Calculated properties

ordered Sc0.5In0.5N in R-3m | PBEsol | Voigt–Reuss–Hill shear modulus: 110.2 GPa | VRH-averaged elastic modulus E: 278.5 GPa | C11: 384.6 GPa | C12: 114.1 GPa | C13: 102.3 GPa
Li3Cu3NAs in Pmmm | PET-OMAD-S (machine-learned potential) | Voigt–Reuss–Hill shear modulus: 15.18 GPa | VRH-averaged elastic modulus E: 40.84 GPa
Sr2RuNbO6 in P4/mmm | MACE-MPA-0 (machine-learned potential) | Voigt–Reuss–Hill shear modulus: 64.60 GPa | VRH-averaged elastic modulus E: 169.9 GPa | C11: 270.4 GPa | C12: 101.5 GPa | C13: 102.3 GPa | C33: 228.4 GPa
Cs2CdTe2O6 in R-3m | SevenNet-0+D3(BJ) (machine-learned potential) | Voigt–Reuss–Hill shear modulus: 16.31 GPa | VRH-averaged elastic modulus E: 43.34 GPa | C11: 75.43 GPa | C12: 34.05 GPa | C13: 24.46 GPa | C33: 65.29 GPa